Simulation summary

Potassium incorporated on the titanium sublattice in C15 TiCo2 (1/8 substitution) was studied in SevenNet-l3i5 (machine-learned potential), where its substitutional energy equals 4.32 eV.